1. CdI2-type hafnium disulphide, orbitals: Hf S: r2SCAN+D3 proportion of hafnium d states at the conduction-band edge of an isolated monolayer 73 %, relative S-s weight at the conduction band edge of the isolated layer 3 %, S p contribution to the monolayer conduction band minimum 19 %